Simulation summary

Co5 Ti3 (Cmmm, No. 65); r2SCAN; ρ_calc: 7.23 g/cm^3; energy above the convex hull of competing phases: 28 meV per atom; cohesive energy: 4.99 eV/atom; DOS at E_F: 0.45 per eV per atom
Mg2 Th3 Zn9 (Immm, No. 71); r2SCAN; ρ_calc: 8.11 g/cm^3; energy above the convex hull of competing phases: 5 meV per atom; cohesive energy: 2.75 eV/atom; DOS at E_F: 0.44 per eV per atom
F6 Fe1 Li1 Rb2 (Fm-3m, No. 225); r2SCAN+U; ρ_calc: 4.19 g/cm^3; energy above the convex hull of competing phases: -7 meV per atom
Zr5Sn3S (P63/mcm); r2SCAN; ρ_calc: 7.38 g/cm^3; energy above the convex hull of competing phases: -69 meV per atom; cohesive energy: 5.56 eV/atom; DOS at E_F: 0.40 per eV per atom
CaAg2Se2 (P-3m1); r2SCAN; ρ_calc: 5.94 g/cm^3; energy above the convex hull of competing phases: 14 meV per atom; cohesive energy: 3.57 eV/atom
1T-chromium ditelluride (P-3m1, No. 164); r2SCAN+rVV10; ρ_calc: 6.54 g/cm^3; energy above the convex hull of competing phases: 18 meV per atom; cohesive energy: 3.28 eV/atom; DOS at E_F: 0.43 per eV per atom
Co2 Ga3 Mn1 (P-3m1, No. 164); r2SCAN; ρ_calc: 8.47 g/cm^3; energy above the convex hull of competing phases: 92 meV per atom; cohesive energy: 3.67 eV/atom; DOS at E_F: 0.39 per eV per atom
Fe4Ni5 (I4/mmm); r2SCAN; ρ_calc: 8.53 g/cm^3; energy above the convex hull of competing phases: 30 meV per atom; cohesive energy: 4.74 eV/atom; DOS at E_F: 0.98 per eV per atom
BaSe2S (P21); r2SCAN+rVV10; ρ_calc: 5.07 g/cm^3; energy above the convex hull of competing phases: 1 meV per atom; cohesive energy: 3.96 eV/atom
rhombohedral iron trifluoride; r2SCAN; ρ_calc: 3.66 g/cm^3; energy above the convex hull of competing phases: -258 meV per atom; cohesive energy: 4.45 eV/atom [experiment: density = 3.52 g/cm³ (D0_12), cohesive energy = 4.25 eV per atom (heats of formation)]
Ru1 Zn4 Zr1 (F-43m, No. 216); r2SCAN; ρ_calc: 8.71 g/cm^3; energy above the convex hull of competing phases: -64 meV per atom; cohesive energy: 3.36 eV/atom
Al3 B1 C3 (P63/mmc, No. 194); r2SCAN; ρ_calc: 2.67 g/cm^3; energy above the convex hull of competing phases: 6 meV per atom; cohesive energy: 5.90 eV/atom [experiment: Al3 B1 C3 (phase not stated): density = 2.58 g/cm³ (ceramic)]